{"formula": "Pt₂Sn(100)", "sg": "I4/mmm, no. 139", "case": "3.9 Å film", "xc": "r2SCAN+SOC", "work function [eV]": 4.8}